Calculated properties

BaHf(AsO4)2 (C2/m, #12), mobile electrons | HSE06 + spin-orbit coupling | Seebeck coefficient at 900 K and a carrier concentration of 1e+18 cm⁻³ -656 μV/K | Seebeck coefficient at 900 K and a carrier concentration of 1e+19 cm⁻³ -458 μV/K | Seebeck coefficient at 900 K and a carrier concentration of 1e+20 cm⁻³ -268 μV/K | Seebeck coefficient at 900 K and a carrier concentration of 1e+21 cm⁻³ -96 μV/K
BaMg4Si3 (P4/mmm, #123), free holes | HSE06 + spin-orbit coupling | Seebeck coefficient at 900 K and a carrier concentration of 1e+18 cm⁻³ 44 μV/K | Seebeck coefficient at 900 K and a carrier concentration of 1e+19 cm⁻³ 46 μV/K | Seebeck coefficient at 900 K and a carrier concentration of 1e+20 cm⁻³ 61 μV/K | Seebeck coefficient at 900 K and a carrier concentration of 1e+21 cm⁻³ 96 μV/K
YBi(AsO4)2 (I-4m2), electrons | HSE06 + spin-orbit coupling | Seebeck coefficient at 900 K and a carrier concentration of 1e+18 cm⁻³ -674 μV/K | Seebeck coefficient at 900 K and a carrier concentration of 1e+19 cm⁻³ -476 μV/K | Seebeck coefficient at 900 K and a carrier concentration of 1e+20 cm⁻³ -281 μV/K | Seebeck coefficient at 900 K and a carrier concentration of 1e+21 cm⁻³ -112 μV/K
α-AgSbS2 (C2/c, #15), free holes | r2SCAN + spin-orbit coupling | Seebeck coefficient at 900 K and a carrier concentration of 1e+18 cm⁻³ 780 μV/K | Seebeck coefficient at 900 K and a carrier concentration of 1e+19 cm⁻³ 583 μV/K | Seebeck coefficient at 900 K and a carrier concentration of 1e+20 cm⁻³ 385 μV/K | Seebeck coefficient at 900 K and a carrier concentration of 1e+21 cm⁻³ 190 μV/K
Sr2Bi2O5 (P21/m), electrons | r2SCAN + spin-orbit coupling | Seebeck coefficient at 900 K and a carrier concentration of 1e+18 cm⁻³ -722 μV/K | Seebeck coefficient at 900 K and a carrier concentration of 1e+19 cm⁻³ -523 μV/K | Seebeck coefficient at 900 K and a carrier concentration of 1e+20 cm⁻³ -326 μV/K | Seebeck coefficient at 900 K and a carrier concentration of 1e+21 cm⁻³ -134 μV/K
Tl2SiS3 (P-1, #2), mobile electrons | r2SCAN + spin-orbit coupling | Seebeck coefficient at 900 K and a carrier concentration of 1e+18 cm⁻³ -710 μV/K | Seebeck coefficient at 900 K and a carrier concentration of 1e+19 cm⁻³ -512 μV/K | Seebeck coefficient at 900 K and a carrier concentration of 1e+20 cm⁻³ -314 μV/K | Seebeck coefficient at 900 K and a carrier concentration of 1e+21 cm⁻³ -124 μV/K
ZnSe (Fm-3m), electrons | HSE06 + spin-orbit coupling | Seebeck coefficient at 900 K and a carrier concentration of 1e+18 cm⁻³ 40 μV/K | Seebeck coefficient at 900 K and a carrier concentration of 1e+19 cm⁻³ 38 μV/K | Seebeck coefficient at 900 K and a carrier concentration of 1e+20 cm⁻³ 22 μV/K
Hf2RuPdSb2 (I-42d, #122), free holes | r2SCAN + spin-orbit coupling (remark: The undoped crystal's own electrons and holes change the coefficient by 10 μV/K or more up to 10¹⁸ per cm³ at 900 K, and the second set's often at heavier doping and lower temperature too. Those values hang on the gap, and on giving electrons and holes the same relaxation time. HSE06 gives these bands a gap of 1.12 eV) | Seebeck coefficient at 900 K and a carrier concentration of 1e+18 cm⁻³ 404 μV/K | Seebeck coefficient at 900 K and a carrier concentration of 1e+19 cm⁻³ 534 μV/K | Seebeck coefficient at 900 K and a carrier concentration of 1e+20 cm⁻³ 347 μV/K | Seebeck coefficient at 900 K and a carrier concentration of 1e+21 cm⁻³ 172 μV/K
LiBaZr2F11 (I4/m, #87), free holes | r2SCAN + spin-orbit coupling (remark: The holes are so heavy that they may hop rather than move in bands, which the calculation assumes) | Seebeck coefficient at 900 K and a carrier concentration of 1e+18 cm⁻³ 821 μV/K | Seebeck coefficient at 900 K and a carrier concentration of 1e+19 cm⁻³ 623 μV/K | Seebeck coefficient at 900 K and a carrier concentration of 1e+20 cm⁻³ 424 μV/K | Seebeck coefficient at 900 K and a carrier concentration of 1e+21 cm⁻³ 226 μV/K
HoCuPb (P6_3mc, #186), free holes | r2SCAN + spin-orbit coupling (remark: The undoped crystal's own electrons and holes change the coefficient by 10 μV/K or more up to 10²⁰ per cm³ at 300 K, up to 10²⁰ at 600 K and up to 10²¹ at 900 K, and the second set's often at heavier doping and lower temperature too. Those values, of which some even have their sign reversed, hang on the overlap, and on giving electrons and holes the same relaxation time. r2SCAN can close a real gap. In the DFT code and without spin-orbit coupling, HSE06 gives these bands no gap) | Seebeck coefficient at 900 K and a carrier concentration of 1e+18 cm⁻³ -34 μV/K | Seebeck coefficient at 900 K and a carrier concentration of 1e+19 cm⁻³ -34 μV/K | Seebeck coefficient at 900 K and a carrier concentration of 1e+20 cm⁻³ -32 μV/K | Seebeck coefficient at 900 K and a carrier concentration of 1e+21 cm⁻³ 10 μV/K
YCu2ScTe4 (P2/m, #10), mobile electrons | r2SCAN + spin-orbit coupling (remark: The undoped crystal's own electrons and holes change the coefficient by 10 μV/K or more up to 10¹⁸ per cm³ at 300 K, up to 10¹⁹ at 600 K and up to 10²⁰ at 900 K, and the second set's often at heavier doping and lower temperature too. Those values, of which some even have their sign reversed, hang on the gap, and on giving electrons and holes the same relaxation time. r2SCAN usually makes a gap too narrow. HSE06 gives these bands a gap of 0.49 eV) | Seebeck coefficient at 900 K and a carrier concentration of 1e+18 cm⁻³ 42 μV/K | Seebeck coefficient at 900 K and a carrier concentration of 1e+19 cm⁻³ -18 μV/K | Seebeck coefficient at 900 K and a carrier concentration of 1e+20 cm⁻³ -186 μV/K | Seebeck coefficient at 900 K and a carrier concentration of 1e+21 cm⁻³ -130 μV/K
Na2S2O8 (P-1), holes | r2SCAN + spin-orbit coupling (remark: The holes are so heavy that they may hop rather than move in bands, which the calculation assumes) | Seebeck coefficient at 900 K and a carrier concentration of 1e+18 cm⁻³ 848 μV/K | Seebeck coefficient at 900 K and a carrier concentration of 1e+19 cm⁻³ 650 μV/K | Seebeck coefficient at 900 K and a carrier concentration of 1e+20 cm⁻³ 451 μV/K | Seebeck coefficient at 900 K and a carrier concentration of 1e+21 cm⁻³ 252 μV/K